Calculated properties

When Ga2Te5 (#36) is calculated with r²SCAN+D3(BJ), the direction-averaged hole mass m_h (harmonic mean) is 0.500 mₑ.